First-principles data

formula	case	functional	remark	result
reaction Co(iPr-amd)2* + H* → Co(iPr-amd)* + HiPr-amd* on Si-terminated CoSi2(111)	HiPr-amd: N,N'-diisopropylacetamidine, iPr-amd: N,N'-diisopropylacetamidinate	rev-vdW-DF2	the saddle is only one stage's, and another may be higher; DFT didn't follow the whole path	Co-N distance in the transition state (breaking bond) 2.03 Å; N-H distance in the transition state (forming bond) 1.38 Å; magnitude of the transition state's imaginary frequency (rigid slab) 1306 cm-1; net Bader charge on the adsorbate in the transition state -0.96 e; zero-point correction to the forward barrier -0.03 eV
reaction Co(iPr-amd)2* + H* → Co(iPr-amd)* + HiPr-amd* on Co(0001)	HiPr-amd: N,N'-diisopropylacetamidine, iPr-amd: N,N'-diisopropylacetamidinate	rev-vdW-DF2	DFT didn't follow the whole path	Co-N distance in the transition state (breaking bond) 3.71 Å; net Bader charge on the adsorbate in the transition state -0.52 e; zero-point correction to the forward barrier -0.08 eV